DFT results

crystal	space group	system	functional	remark	result
ordered AgGa0.5Al0.5O2	I-4	-	DFT-r2SCAN	doubtful: the cell is unstable against strain in DFT	elastic stiffness constant C44 16.72 GPa; Hill-averaged Poisson ratio 0.421; polycrystalline longitudinal elastic wave velocity v_l 5.005 km s⁻¹; transverse sound velocity v_t of the polycrystalline aggregate 1.849 km s⁻¹; θ_D^el 264.9 K
MgLaPt4Al2	R-3m	substitutional Si impurity at the Al site, 1 in 8	DFT-HSE06	-	N(E) within ~0.4 eV of E_F 0.314 states/eV per atom
(010)-oriented CsHSe surface	P2_1/m	11.1 Å film	DFT-HSE06	-	calculated band gap E_g 3.56 eV
(100)-oriented ordered Mg0.5Cd0.5S0.5Se0.5 surface	Pmn2_1	8.3 Å film	DFT (LDA)	-	calculated lowest direct band-gap energy E_dir 2.181 eV
(110)-oriented K2Pt surface	Fm-3m	10.6 Å film	DFT-HSE06	-	valence band maximum below the vacuum level 3.76 eV
(110)-oriented Hf2TaNi surface	P4/mmm	8.8 Å film	DFT-HSE06	-	N(E) within ~0.2 eV of E_F 0.772 states/eV per atom
TaW4Mo	P2_1/m	substitutional Zr impurity at the Ta site, 1 in 4	HSE12	-	N(E) within ~0.4 eV of E_F 0.309 states/eV per atom
PtCu2Al	I-4m2	Si substituting for Al, 1 in 8	DFT-r2SCAN	-	unit-cell edge length a 3.765 Å; unit-cell parameter c 7.306 Å; ⟨d_NN⟩ (dopant site, 12-fold coordination) 2.623 Å; change in average atomic volume -0.357 %
B2 YZn	Pm-3m	-	DFT-PBEsol	-	N(E) within ~0.4 eV of E_F 0.912 states/eV per atom
ordered InP0.5As0.5	P4/mmm	substitutional Sb impurity at the As site, 1 in 8	DFT-HSE06	-	ΔE_sub 0.57 eV
TiMo6	Fmmm	(010) surface, 11.1 Å film	DFT (LDA)	-	E_vac − E_F 5.03 eV
PdAg4Sn	C2/m	-	HSE12s	-	N(E) within ~0.2 eV of E_F 0.255 states/eV per atom
In4GaP2As3	P1	neutral Ga-on-P antisite (next to 2 Ga and 2 In), 30-atom cell, from the pure elements	DFT-PBEsol	doubtful	energy of formation 1.68 eV
thiospinel NiRh2S4	-	-	DFT-HSE06	doubtful: it includes the strain energy of another functional's geometry	enthalpy of formation -0.57 eV/atom
(10-11)-oriented ilmenite-type MgTiO3 surface	-	4.2 Å film	MACE-MPA-0 (machine-learned potential)	-	surface energy 1.16 J/m²
ordered MgBr0.5I1.5	Pm	2D sheet, 3 layers	TASK	-	electron effective mass 0.42 mₑ
La2Rh4AuAs3	P-4m2	neutral La-on-Rh antisite defect (site 2 of 3), 30-atom cell, from the pure elements	DFT-PBEsol	-	energy of formation 1.25 eV
Ta2MnFe	Fm-3m	-	r2SCAN+SOC	-	calculated band gap E_g 0.00 eV
PdCu2Al	F-43m	(110) surface, 8.3 Å film	EAM (force field)	-	surface energy 1.36 J/m²
PtGaAl4	Fddd	neutral Pt self-interstitial, 24-atom cell, from the pure elements	DFT-r2SCAN	-	energy of formation -0.61 eV
Ta2Te2Se	C2/m	-	DFT (LDA)	doubtful: it includes the strain energy of another functional's geometry	enthalpy of formation -0.43 eV/atom
La2MoO6	I4_1/acd	substitutional W impurity at the Mo site, 1 in 4	DFT-PBEsol	-	ΔE_sub -0.62 eV
Zr2MnZn	P4/mmm	neutral Mn vacancy, 32-atom cell	DFT-HSE06	-	N(E) within ~0.4 eV of E_F 0.558 states/eV per atom
tetragonal AgGaS2	-	substitutional Ru impurity at the Ga site, 1 in 10	DFT (LDA)	doubtful: it includes the strain energy of another functional's geometry	ΔE_sub 2.96 eV